At the r2SCAN+U level, SrCu2(TeO3)2Cl2 (space group P21) shows an E_form of -1.48 eV/atom. At the DFT-r2SCAN level, BaPt3Al5 (space group Cmcm) shows a ratio of absorption cross-section to particle volume for a small sphere suspended in water at wavelengths of 400 to 700 nm of 25 μm²/μm³ and a ratio of absorption cross-section to particle volume for a small sphere suspended in water at wavelengths of 700 to 1350 nm of 4.6 μm²/μm³. According to DFT-r2SCAN, SrCuAg (space group I-4m2) has a Sr 4d contribution to N(E_F) in states per eV per Sr atom of 0.52, a Cu 3d contribution to N(E_F) in states per eV per Cu atom of 0.064 and an Ag 4d contribution to N(E_F) in states per eV per Ag atom of 0.030. According to DFT-r2SCAN, Au7Ga3 (space group P63mc) has an EFG V_zz (Ga) of 1.10 ×10²¹ V/m², an asymmetry parameter of the electric field gradient at Ga of 0.07, a magnitude of the Ga quadrupole coupling constant of 4.56 MHz and a highest Ga NQR frequency of 2.28 MHz. According to DFT-r2SCAN, Fe4AgAl5 (space group P4/mmm) has a Drude plasma frequency of 3.42 eV, a root mean square (RMS) electron velocity on the Fermi surface of 3.78 ×10⁵ m/s, a product of electrical resistivity ρ and carrier mean free path λ of 17.2 ×10⁻¹⁶ Ω m², a plasma frequency along the direction where it is lowest of 1.88 eV, a maximum plasma frequency of 3.97 eV and an electrical resistivity times electron mean free path (ρ·λ) for transport along the best axis of 12.9 ×10⁻¹⁶ Ω m². According to DFT-HSE06, PbTiO3 (space group C2/m) has a calculated E_g (direct) of 3.69 eV, a calculated SOC-corrected band gap of 3.29 eV and a calculated minimum direct band gap with spin-orbit coupling of 3.55 eV. At the r2SCAN+rVV10 level, BaYAgTe2Se (space group C2/m) shows an electron effective mass of 0.65 m_e. According to r2SCAN+U, Tl2MnPuCl8 (space group P-1) has an unsigned on-site spin magnetic moment (Mn, w/ SOC) of 4.43 μ_B, an unsigned on-site spin magnetic moment (Pu, w/ SOC) of 3.71 μ_B and a total spin mag. moment incl. SO coupling of 8.86 μB per formula unit. According to r2SCAN+rVV10, Ag2(SH)Cl (space group P4mm) has an Ag 4d PDOS per atom integrated over occupied states of 9.9, a normalized first moment of the occupied Ag 4d projected density of states about the VBM of -2.97 eV, a H 1s PDOS per atom integrated over occupied states of 0.5, a normalized first moment of the occupied H 1s projected density of states about the VBM of -6.43 eV, a S 3p PDOS per atom integrated over occupied states of 4.7 and a normalized first moment of the occupied S 3p projected density of states about the VBM of -4.25 eV. According to DFT-r2SCAN, CsNpVO6 (space group Imma) has a net magnetic moment μ of 0.00 μB/atom. At the r2SCAN+U level, K2Ni2Mo3O12 (space group P21/c) shows a K 3p PDOS per atom integrated over occupied states of 6.0, a normalized first moment of the occupied K 3p projected density of states about the VBM of -11.28 eV, a Ni 3d PDOS per atom integrated over occupied states of 8.2, a normalized first moment of the occupied Ni 3d projected density of states about the VBM of -2.30 eV, a Mo 4d PDOS per atom integrated over occupied states of 3.4 and a normalized first moment of the occupied Mo 4d projected density of states about the VBM of -3.97 eV. At the r2SCAN+rVV10 level, Na2TcI8 (space group C2/m) shows a m_h* (∥ b) of 0.56 m_e, a m_h* (4° from c) of 0.78 m_e and a hole effective mass m_h* at 4° from the (100) normal of 5.8 m_e.